Computed values

Compound; Case; Theory; Remark; C_Q(¹⁷O) [MHz]
amorphous InGaZnO4 cooled from the melt at 270 K/ps; "O atom (bonded to 2 In and 1 Ga; 3.66 Å from the defect) at an O vacancy (charge 0; the missing O was bonded to 2 In and 1 Ga; nearest metals In at 1.7 Å, In at 1.8 Å, Ga at 2.4 Å, Ga at 3.5 Å and In at 3.7 Å)"; LAK on r2SCAN geometries; "such values missed their lab check; a learned potential made the glass; includes a lasting rearrangement of the glass"; 4.78